DFT-r2SCAN predicts that potassium at an interstitial site neighboring a substitutional carbon impurity at the oxygen site in alpha-quartz silica [P3221] (M_tot = 0 μ_B at q = +3, M_tot = 1 μ_B at q = +2) (remark: it has rearranged away from the named sites; the same atoms are lower as another defect; a lower electronic state was found; the pair isn't bound at some charges; an unsure charge correction; one vibration describes it poorly; such values missed their lab check) has a Huang–Rhys factor S for relaxation in charge state +3 from the geometry of charge state +2 of 72, an energy of the effective phonon mode at charge +3, 1D configuration coordinate for the +3/+2 transition of 20 meV, a Huang–Rhys factor S for relaxation in charge state +2 from the geometry of charge state +3 of 57, an energy of the effective phonon mode at charge +2, 1D configuration coordinate for the +3/+2 transition of 35 meV and a photoluminescence linewidth at 0 K for recombination of a conduction-band electron with the defect in charge state +3 of 0.55 eV.